amorphous indium-zinc oxide (1:5 In:Zn), O atom (bonded to 1 In and 3 Zn at 1.88 to 2.30 Å), defect-free, melt-quenched sample 3 | r2SCAN with semicore states (remark: such values missed their lab check; a learned potential made the glass) | C_Q(¹⁷O): 2.92 MHz
amorphous Ga-Zn oxide (Ga:Zn = 1:1), O atom (bonded to 3 Ga; 2.50 Å from the defect) at interstitial H (charge -1; as H on metal; nearest metals Zn at 1.6 Å, Ga at 2.1 Å, Ga at 2.4 Å, Zn at 3.0 Å and Zn at 3.1 Å) | HSE06 on r2SCAN geometries (remark: such values missed their lab check; a learned potential made the glass; usually not the lowest form at this charge) | C_Q(¹⁷O): 6.18 MHz
amorphous indium-gallium oxide (1:2 In:Ga), O atom (bonded to 1 In and 2 Ga; to 2 In and 2 Ga without the defect; 3.15 Å from the defect) at interstitial H (charge +1; as a hydroxyl; nearest metals Ga at 2.3 Å, Ga at 2.4 Å, In at 2.8 Å, Ga at 3.0 Å and Ga at 3.0 Å) | HSE06 on r2SCAN geometries (remark: such values missed their lab check; a learned potential made the glass) | C_Q(¹⁷O): 4.65 MHz
amorphous gallium-zinc oxide (1:2 Ga:Zn), O atom (bonded to 4 Zn; 3.87 Å from the defect) at an O vacancy (charge 0; the missing O was bonded to 1 Ga and 3 Zn; nearest metals Zn at 1.5 Å, Ga at 1.7 Å, Zn at 2.2 Å, Zn at 2.2 Å and Zn at 3.3 Å) | HSE06 on r2SCAN geometries (remark: such values missed their lab check; a learned potential made the glass) | C_Q(¹⁷O): 3.75 MHz
amorphous indium-zinc oxide (1:1 In:Zn), O atom (bonded to 1 In and 2 Zn; 3.56 Å from the defect) at an O vacancy (charge +2; the missing O was bonded to 1 In and 2 Zn; nearest metals Zn at 2.0 Å, In at 2.1 Å, Zn at 2.4 Å, Zn at 3.4 Å and Zn at 3.4 Å) | LAK on r2SCAN geometries (remark: such values missed their lab check; a learned potential made the glass; includes a lasting rearrangement of the glass) | C_Q(¹⁷O): 4.44 MHz
amorphous indium gallium zinc oxide with an atomic ratio of In:Ga:Zn = 3:2:1, O atom (bonded to 3 In; 3.24 Å from the defect) at an O vacancy holding two H (charge +2; as one H on metal and a hydroxyl; the missing O was bonded to 2 In and 1 Ga; nearest metals In at 2.0 Å, In at 2.1 Å, Ga at 2.8 Å, Ga at 3.0 Å and Ga at 3.4 Å) | LAK on r2SCAN geometries (remark: such values missed their lab check; a learned potential made the glass) | C_Q(¹⁷O): 3.46 MHz
amorphous In-Ga-Zn oxide (In:Ga:Zn = 2:1:3), O atom (bonded to 3 In and 1 Zn; 3.17 Å from the defect) at an O vacancy holding two H (charge +2; as one H on metal and a hydroxyl; the missing O was bonded to 2 In and 2 Zn; nearest metals In at 2.1 Å, In at 2.2 Å, Zn at 2.6 Å, Zn at 3.1 Å and Zn at 3.2 Å) | r2SCAN (remark: such values missed their lab check; a learned potential made the glass) | C_Q(¹⁷O): 2.10 MHz | quadrupolar asymmetry parameter η$_{Q}$: 0.51
amorphous indium-zinc oxide (2:1 In:Zn), O atom (bonded to 3 In and 1 Zn; 3.77 Å from the defect) at an O vacancy holding one H (charge -1; as H on metal; the missing O was bonded to 2 In and 1 Zn; nearest metals In at 1.4 Å, In at 2.0 Å, Zn at 3.1 Å, Zn at 3.2 Å and In at 3.7 Å) | r2SCAN (remark: such values missed their lab check; a learned potential made the glass; metals trap two of the electrons, and in HSE06 such forms are almost never as stable as charge +1; includes a lasting rearrangement of the glass; the sign means little, as η is near 1) | C_Q(¹⁷O): 3.30 MHz | quadrupolar asymmetry parameter η$_{Q}$: 0.95
amorphous indium gallium zinc oxide with an atomic ratio of In:Ga:Zn = 1:1:4, O atom (bonded to 1 In, 1 Ga and 1 Zn; 2.71 Å from the defect) at interstitial H (charge +1; as a hydroxyl; nearest metals Zn at 2.4 Å, In at 2.5 Å, Zn at 2.5 Å, In at 2.6 Å and Zn at 2.7 Å) | HSE06 on r2SCAN geometries (remark: such values missed their lab check; a learned potential made the glass; includes a lasting rearrangement of the glass; the sign means little, as η is near 1) | C_Q(¹⁷O): -3.01 MHz
amorphous indium gallium zinc oxide with an atomic ratio of In:Ga:Zn = 1:3:2, O atom (bonded to 2 Ga and 1 Zn; 3.09 Å from the defect) at an O vacancy (charge 0; the missing O was bonded to 2 Ga and 1 Zn; nearest metals Ga at 1.5 Å, Ga at 1.6 Å, Zn at 1.9 Å, Ga at 3.5 Å and Zn at 3.5 Å) | LAK on r2SCAN geometries (remark: such values missed their lab check; a learned potential made the glass) | C_Q(¹⁷O): 4.57 MHz
amorphous indium gallium zinc oxide with an atomic ratio of In:Ga:Zn = 3:1:1, O atom (bonded to 2 In, 1 Ga and 1 Zn; to 2 In and 1 Ga without the defect; 3.87 Å from the defect) at interstitial H (charge +1; as a hydroxyl; nearest metals Zn at 2.3 Å, In at 2.6 Å, In at 2.6 Å, In at 2.6 Å and In at 3.0 Å) | LAK on r2SCAN geometries (remark: such values missed their lab check; a learned potential made the glass; the structure isn't a minimum in HSE06; includes a lasting rearrangement of the glass) | C_Q(¹⁷O): -2.71 MHz
amorphous indium-gallium oxide (2:1 In:Ga), O atom (bonded to 3 In and 1 Ga; to 3 In without the defect; 3.44 Å from the defect) at an O vacancy (charge 0; the missing O was bonded to 2 In and 2 Ga; nearest metals In at 1.7 Å, Ga at 1.7 Å, In at 2.1 Å, Ga at 2.9 Å and Ga at 3.6 Å) | LAK on r2SCAN geometries (remark: such values missed their lab check; a learned potential made the glass; includes a lasting rearrangement of the glass) | C_Q(¹⁷O): 3.51 MHz
amorphous indium-zinc oxide (1:3 In:Zn), O atom (bonded to 4 Zn; 3.24 Å from the defect) at an O vacancy with one H 2.4 Å away (charge -1; as H on metal; the missing O was bonded to 1 In and 3 Zn; the metals nearest to the vacant site are In at 1.7 Å, Zn at 1.8 Å, Zn at 2.0 Å, Zn at 2.3 Å and In at 3.3 Å) | r2SCAN (remark: such values missed their lab check; a learned potential made the glass; it may ionize in a larger cell; metals trap two of the electrons, and in HSE06 such forms are almost never as stable as charge +1) | C_Q(¹⁷O): 2.10 MHz | quadrupolar asymmetry parameter η$_{Q}$: 0.75
amorphous form of Ga$_{2}$O$_{3}$, O atom (bonded to 3 Ga; 2.45 Å from the defect) at an O vacancy (charge +2; the missing O was bonded to 3 Ga; nearest metals Ga at 1.8 Å, Ga at 2.1 Å, Ga at 2.4 Å, Ga at 2.8 Å and Ga at 3.3 Å) | r2SCAN (remark: such values missed their lab check; a learned potential made the glass; the structure isn't a minimum in HSE06; includes a lasting rearrangement of the glass) | C_Q(¹⁷O): 6.38 MHz | quadrupolar asymmetry parameter η$_{Q}$: 0.76
amorphous indium-zinc oxide (1:2 In:Zn), O atom (bonded to 2 In and 2 Zn at 1.97 to 2.25 Å), defect-free, melt-quenched sample 5 | LAK on r2SCAN geometries (remark: such values missed their lab check; a learned potential made the glass) | C_Q(¹⁷O): 1.58 MHz
amorphous form of In$_{2}$O$_{3}$, O atom (bonded to 3 In at 1.99 to 2.13 Å), defect-free, melt-quenched sample 5 | r2SCAN with semicore states (remark: such values missed their lab check; a learned potential made the glass) | C_Q(¹⁷O): 3.66 MHz
amorphous indium gallium zinc oxide with an atomic ratio of In:Ga:Zn = 1:4:1, O atom (bonded to 1 In and 2 Ga at 1.85 to 2.14 Å), defect-free, melt-quenched sample 5 | r2SCAN with semicore states (remark: such values missed their lab check; a learned potential made the glass) | C_Q(¹⁷O): 5.75 MHz
amorphous gallium-zinc oxide (1:5 Ga:Zn), O atom (bonded to 3 Zn; 2.77 Å from the defect) at interstitial H (charge -1; as a hydroxyl; nearest metals Zn at 2.5 Å, Zn at 2.5 Å, Zn at 3.3 Å, Zn at 3.4 Å and Zn at 3.6 Å) | r2SCAN (remark: such values missed their lab check; a learned potential made the glass; it may ionize in a larger cell; metals trap two of the electrons, and in HSE06 such forms are almost never as stable as charge +1) | C_Q(¹⁷O): 4.07 MHz | quadrupolar asymmetry parameter η$_{Q}$: 0.62
amorphous In-Ga oxide (In:Ga = 1:5), O atom (bonded to 3 In and 1 Ga; 3.07 Å from the defect) at interstitial H (charge -1; as H on metal; nearest metals Ga at 1.5 Å, Ga at 2.7 Å, Ga at 2.9 Å, In at 3.2 Å and Ga at 3.3 Å) | HSE06 on r2SCAN geometries (remark: such values missed their lab check; a learned potential made the glass; usually not the lowest form at this charge; includes a lasting rearrangement of the glass; the sign means little, as η is near 1) | C_Q(¹⁷O): 1.54 MHz
amorphous gallium-zinc oxide (5:1 Ga:Zn), O atom (bonded to 3 Ga; 3.01 Å from the defect) at an O vacancy (charge +2; the missing O was bonded to 3 Ga; nearest metals Ga at 1.8 Å, Ga at 2.4 Å, Ga at 2.6 Å, Ga at 2.9 Å and Ga at 3.3 Å) | LAK on r2SCAN geometries (remark: such values missed their lab check; a learned potential made the glass; includes a lasting rearrangement of the glass) | C_Q(¹⁷O): 6.63 MHz
amorphous indium gallium zinc oxide with an atomic ratio of In:Ga:Zn = 4:1:1, O atom (neighbours In at 2.03 Å (which has 5 O), In at 2.12 Å (5 O), In at 2.16 Å (5 O); 2.71 Å from the defect) at an O vacancy holding one H (charge +1; as H on metal; the missing O was bonded to 3 In; nearest metals In at 2.1 Å, In at 2.3 Å, In at 2.5 Å, In at 3.1 Å and In at 3.2 Å) | LAK on r2SCAN geometries (remark: such values missed their lab check; a learned potential made the glass) | C_Q(¹⁷O): 4.84 MHz | quadrupolar asymmetry parameter η$_{Q}$: 0.47
amorphous indium gallium zinc oxide with an atomic ratio of In:Ga:Zn = 1:3:6, O atom (bonded to 1 In and 3 Zn; 3.69 Å from the defect) at an O vacancy holding two H (charge 0; as two H on metals; the missing O was bonded to 1 Ga and 3 Zn; nearest metals Ga at 1.6 Å, Zn at 2.1 Å, Zn at 2.2 Å, Zn at 2.7 Å and Zn at 3.4 Å) | LAK on r2SCAN geometries (remark: such values missed their lab check; a learned potential made the glass) | C_Q(¹⁷O): -2.75 MHz
amorphous In-Ga oxide (In:Ga = 3:1), O atom (bonded to 2 In and 1 Ga at 1.85 to 2.14 Å), defect-free, quenched sample 5 | r2SCAN with semicore states (remark: such values missed their lab check; a learned potential made the glass) | C_Q(¹⁷O): 5.57 MHz
amorphous gallium-zinc oxide (2:1 Ga:Zn), O atom (bonded to 3 Ga at 1.84 to 2.02 Å), defect-free, melt-quenched sample 7 | LAK on r2SCAN geometries (remark: such values missed their lab check; a learned potential made the glass) | C_Q(¹⁷O): 5.39 MHz